vdW-DF-cx gives the point defect La(Ca) in Ca2F2Te (space group I4/mmm) (1 in 10) a net spin magnetic moment per cell of 1 μB and a maximum spin magnetic moment on a single atom of 0.265 μB.
r²SCAN+D3(BJ) gives the point defect C(N) in Ba2HN (space group R3m) (1 in 7) a net spin magnetic moment per cell of 1 μB and a maximum spin magnetic moment on a single atom of 0.338 μB.
r²SCAN predicts that the point defect Cd(Al) in AlBiO3 (space group P4mm) (1 in 8) (remark: doubtful: the moment doesn't fit the electron count, so bands are partly filled on this k-mesh) has a net spin magnetic moment per cell of 0.625 μB and a maximum spin magnetic moment on a single atom of 0.059 μB.
r²SCAN predicts that the point defect Ti(Cr) in Ca2CrO6Ta (space group C2/m) (1 in 4) (remark: not the ground state; doubtful: the moment doesn't fit the electron count, so bands are partly filled on this k-mesh) has a net spin magnetic moment per cell of 9.778 μB and a maximum spin magnetic moment on a single atom of 2.529 μB.
r²SCAN predicts that the point defect Co(Zn) in O3SiZn (space group Ibam) (1 in 8) has a net spin magnetic moment per cell of 3 μB and a maximum spin magnetic moment on a single atom of 2.550 μB.
PBEsol+SOC gives Cr substituting for Fe in H4FeO2Br2 (space group C2/m) (1 in 5) (remark: doubtful: the moment doesn't fit the electron count, so bands are partly filled on this k-mesh) a net spin magnetic moment per cell of 19.69 μB, a maximum spin magnetic moment on a single atom of 3.512 μB and a largest magnitude of the atomic orbital moment μL of 0.112 μB.
GGA-PBEsol gives the point defect Si(B) (site 2 of 2) in B4CuO7 (space group Cmcm) (1 in 16) a net spin magnetic moment per cell of 3 μB and a maximum spin magnetic moment on a single atom of 0.553 μB.
mTASK predicts that the neutral point defect P(In) (site 2 of 3) in AlInPSb (space group Pmm2) (24-atom cell) has a net spin magnetic moment per cell of 0.000 μB and a maximum spin magnetic moment on a single atom of 0.002 μB.
MVS predicts that the neutral point defect v(Sr) (next to 4 H and 5 O) in AlHO3Sr2 (space group I4mm) (35-atom cell) (remark: doubtful: the moment doesn't fit the electron count, so bands are partly filled on this k-mesh) has a net spin magnetic moment per cell of 1.359 μB and a maximum spin magnetic moment on a single atom of 0.125 μB.
r²SCAN gives the point defect Bi(Mn) in Cl6CsLaMn (space group P312) (1 in 6) a net spin magnetic moment per cell of 26 μB and a maximum spin magnetic moment on a single atom of 4.581 μB.
N12 predicts that In substituting for Pb in pyrite-type PbO2 (space group Pa-3) (1 in 8) has a net spin magnetic moment per cell of 1.031 μB and a maximum spin magnetic moment on a single atom of 0.097 μB.
LDA+U predicts that the point defect Be(Fe) in α-BiFeO3 (1 in 8) has a net spin magnetic moment per cell of 4.001 μB and a maximum spin magnetic moment on a single atom of 4.119 μB.
r²SCAN predicts that the neutral point defect Va(Te) (site 2 of 4) in MoTe4V (space group P-3m1) (36-atom cell) has a net spin magnetic moment per cell of 8 μB and a maximum spin magnetic moment on a single atom of 1.989 μB.
MGGAC gives the point defect Cl(O) in IrO6Sr4 (space group R-3c) (8.33% Cl) a net spin magnetic moment per cell of 1 μB and a maximum spin magnetic moment on a single atom of 0.639 μB.
r²SCAN+D3(BJ)-ATM predicts that the point defect Nb(Hf) in Ag2HfRb2S4 (space group C222) (1 in 4) has a net spin magnetic moment per cell of 1 μB and a maximum spin magnetic moment on a single atom of 0.582 μB.
GGA-PBEsol predicts that a neutral Ag-on-In antisite in Ni4AgIn (space group F-43m) (24-atom cell) (remark: doubtful) has a net spin magnetic moment per cell of 1.135 μB.